Q: What does LDA give for CoAg2Cu (R3m)?
A: The calculated bandgap is 0.00 eV.

Q: What does LDA give for Au8WSSe6 (P3m1)?
A: The calculated bandgap is 0.00 eV.

Task: estimate the revPBE result for Zr3Ag (Pm-3m) (under biaxial strain of -1.5% in the (001) plane, other dimensions fixed).
Answer: calculated bandgap 0.00 eV

Task: estimate the HSE06@PBE result for 4H-ZnS.
Answer: calculated bandgap 3.44 eV
Experimentally, ZnS (P63mc) has a band gap of 3.85 eV (4H).